r2SCAN run on CaYAlHfO6 in P-1 finished: incompressibility = 193 GPa
r2SCAN+rVV10 run on PbO (lead(II) oxide) in No. 72 finished: incompressibility = 29 GPa; vs experimental value: PbO (phase not stated): bulk modulus = 23.1 GPa
r2SCAN+U run on LiVO(PO4) in P-1 finished: incompressibility = 91 GPa
r2SCAN run on Li2BaMg2SiTe2 in No. 166 finished: incompressibility = 38 GPa
r2SCAN+rVV10 run on In4Sb3Te in P3m1 finished: incompressibility = 41 GPa
r2SCAN run on Li3Mg2Be2Al3S10 in No. 4 finished: incompressibility = 59 GPa
r2SCAN run on CeTi14Sn4TcO40 in P-1 finished: incompressibility = 194 GPa
r2SCAN run on ZrRe12Tc12Ge4 in I-43m finished: incompressibility = 297 GPa
PBEsol run on Sr4Ag3As3I2 in No. 160 finished: incompressibility = 25 GPa
PBEsol run on WNi12Sn2Te2 in I4mm finished: incompressibility = 164 GPa
PBEsol run on LuBeAlO4 in Pnma finished: incompressibility = 191 GPa
r2SCAN run on Ca3MgTi2O8 in No. 14 finished: incompressibility = 96 GPa
r2SCAN run on W2Mn4Si5 in No. 72 finished: incompressibility = 178 GPa
r2SCAN run on Sn7Ge15IrO44(AsO4) in No. 1 finished: incompressibility = 77 GPa
r2SCAN run on Ni8Ir2Zn8PbTe2 in No. 139 finished: incompressibility = 102 GPa
r2SCAN run on Cd2Rh2O7 in No. 227 finished: incompressibility = 172 GPa
r2SCAN run on ZrNi4Zn in No. 216 finished: incompressibility = 188 GPa
PBEsol run on Lu4GaTe3 in Cmmm finished: incompressibility = 64 GPa
r2SCAN+rVV10 run on K2Sc9Te12 in No. 162 finished: incompressibility = 38 GPa
r2SCAN run on Co3Ga2B3 in Cmcm finished: incompressibility = 176 GPa
r2SCAN run on AgCr2As2S4 in R-3m finished: incompressibility = 56 GPa
r2SCAN run on Au3SbS3 in No. 161 finished: incompressibility = 32 GPa
r2SCAN run on LuF3 (lutetium fluoride) in No. 62 finished: incompressibility = 80 GPa
PBEsol run on Li2IrGe in No. 216 finished: incompressibility = 117 GPa